rhombohedral YSc$_6$N$_7$ in R$\bar{3}$m
functional: optB88-vdW
average DOS within approximately ±0.4 eV of the Fermi level: 0.036 states/eV per atom

Sr16GaHg15 in Fm-3m
functional: TPSS
average DOS within approximately ±0.4 eV of the Fermi level: 0.672 states/eV per atom

alpha-TiPt, neutral point defect v$_{Ti}$, 32-atom simulation cell
functional: rev-vdW-DF2
average DOS within approximately ±0.4 eV of the Fermi level: 0.994 states/eV per atom

pyrite-type palladium diarsenide, point defect Sn$_{As}$, 1 out of 16
functional: PBE
average DOS within approximately ±0.4 eV of the Fermi level: 0.335 states/eV per atom

Ti3AlC in Pm-3m, neutral O interstitial, 40-atom cell
functional: LAK
average DOS within approximately ±0.4 eV of the Fermi level: 0.582 states/eV per atom

trigonal ordered Hf$_{0.5}$Zr$_{0.5}$STe in P3m1, neutral point defect Hf$_{Zr}$, 24-atom simulation cell
functional: PBE+D3(BJ)
average DOS within approximately ±0.4 eV of the Fermi level: 0.210 states/eV per atom

C14 Laves phase MgZn$_2$, point defect Li$_{Mg}$, 8.33% Li doping
functional: PBE
average DOS within approximately ±0.4 eV of the Fermi level: 0.255 states/eV per atom

tetragonal bismuth oxytelluride (Bi$_2$O$_2$Te) in I4/mmm, point defect P$_{O}$, 5.56% P doping
functional: PBEsol
remark: doubtful
average DOS within approximately ±0.4 eV of the Fermi level: 0.129 states/eV per atom

monoclinic Al$_3$B$_5$As$_8$ in Cm, point defect Si$_{B}$ (site 1 of 5), 20% Si doping
functional: LDA
average DOS within approximately ±0.4 eV of the Fermi level: 0.154 states/eV per atom

orthorhombic PtIrSi$_2$ in Pmn2$_1$, (100) face, 7.1 Å thin film
functional: PBE+rVV10L
average DOS within approximately ±0.4 eV of the Fermi level: 0.442 states/eV per atom

monoclinic PtPdTe$_2$S$_2$ in Pm, point defect Br$_{Te}$ (3-fold site), 1 out of 8
functional: vdW-DF-cx
average DOS within approximately ±0.4 eV of the Fermi level: 0.340 states/eV per atom

hexagonal NbW$_2$SnS$_8$ in P$\bar{6}$m2, neutral point defect Sn$_{S}$ (site 1 of 4), 36-atom simulation cell
functional: r²SCAN+rVV10
average DOS within approximately ±0.4 eV of the Fermi level: 0.310 states/eV per atom